Computed values

RPBE gives an O vacancy near the interface of amorphous Al2O3 on ZnO(11-20) (2.3 Å into the ZnO from interface 1, total charge 0, reaction: the O vacancy + H2 → 2 H on its cations) (remark: one path at one site in one model; not checked against measurements) a reaction energy (final less initial state) of -0.85 eV. LAK with a full core hole on r2SCAN geometries gives an O atom (neighbours Ga at 1.87 Å (which has 5 O), In at 2.13 Å (6 O), In at 2.20 Å (6 O), In at 2.31 Å (6 O)) in amorphous In-Ga oxide (In:Ga = 1:1) (defect-free, quenched sample 7, 1 eV broadening, energy scale calibrated to ZnO's measured peak) (remark: not checked against measurements; a learned potential made the glass) a peak cross-section of the O K-edge absorption (1st of 3 peaks) of 1.30 Mb, a peak cross-section of the O K-edge absorption (2nd of 3 peaks) of 0.61 Mb and a peak cross-section of the O K-edge absorption (3rd of 3 peaks) of 0.65 Mb.